First-principles data

DFT (PBEsol) run on MnFe2O4 (Fd-3m) finished: N(E) within ~0.4 eV of EF = 0.746 states/eV per atom, spin polarization near the Fermi level = -70.01 %, highest spin moment of any atom = 3.980 Bohr magnetons; vs experiment: ordered moment = 4.6 μB (spinel, for Mn, 4.2 K, tetrahedral A site, neutron diffraction)
MACE-MPA-0 (machine-learned potential) run on ordered Mg0.5Zn0.5O (P3m1, No. 156) finished: mean atomic volume = 12.3 Å³/atom
DFT (PBEsol) run on La2GaAl2As (Imm2, No. 44) finished: a = 4.328 Å, lattice parameter b = 4.341 Å, unit cell dimension c = 14.70 Å, density ρ = 5.728 g/cm^3, average distance from each atom to its closest neighbor = 2.722 Å, shortest As–neighbor distance in the first coordination shell = 2.477 Å
SevenNet-0 (machine-learned potential) run on WVP2Cl2 (P-6m2, No. 187) (remark: doubtful: it includes the strain energy of another functional's geometry) finished: E_f = -0.39 eV per atom
DFT (PBE) run on ZrN (P6_3/mmc, No. 194) finished: density ρ = 6.925 g/cm^3, average distance from each atom to its closest neighbor = 2.332 Å, a = 3.201 Å, unit cell dimension c = 5.686 Å, average nearest-neighbor distance at the 6-coordinate N site = 2.332 Å; vs experiment: ZrN (cubic, Fm-3m): density = 7.35 g/cm³ (theoretical density)
DFT (PBEsol) run on Sb2B3N5 (R3m, No. 160), -1% [0001] uniaxial strain finished: mean transverse normal strain = 0.052 %
PET-MAD-S 1.6 (machine-learned potential) run on B2NAs (R3m, No. 160) finished: E_f = 0.08 eV per atom
MS2 run on PbSiGe2 (R3m, No. 160) finished: E_f = 0.28 eV per atom
SevenNet-l3i5 (machine-learned potential) run on Na2Pb6BiSbO12 (R-3, No. 148) finished: stiffness matrix element C44 = 21.57 GPa, Poisson's ratio νH in the Hill approximation = 0.354, longitudinal sound velocity vl (polycrystalline) = 3.365 km s⁻¹, speed of sound (shear waves, polycrystal) = 1.600 km s⁻¹, Debye temperature (elastic) = 211.7 K
MACE-MPA-0+D3(BJ) (machine-learned potential) run on CdIn2SnO6 (P-3m1, No. 164) (remark: without LO-TO splitting) finished: highest optical phonon frequency at Γ = 571 cm⁻¹
DFT (PBE) run on ZrTaNb2N4 (P2/m), at 2.5 GPa finished: N(E) within ~0.2 eV of EF = 0.414 states/eV per atom
PET-OMAD-S (machine-learned potential) run on TaMo2CN2 (P-6m2, No. 187) finished: mean atomic volume = 10.2 Å³/atom
PET-OMAD-S+D3(BJ) (machine-learned potential) run on ordered Mg0.5Cd0.5Se0.25Te0.75 (Fmm2, No. 42) (remark: without LO-TO splitting) finished: highest optical phonon frequency at Γ = 284 cm⁻¹
DFT (PBEsol) run on ordered Ga0.5Al0.5As (P-3m1, No. 164) finished: lowest zone-center optical phonon frequency (negative if imaginary) = 105.2 cm⁻¹
PBE+U run on Eu9W4Pd (P63/mmc) finished: a = 10.23 Å, unit cell dimension c = 9.849 Å
r2SCAN meta-GGA run on Pb3Mn2O7 (I4/mmm) finished: highest spin moment of any atom = 3.050 Bohr magnetons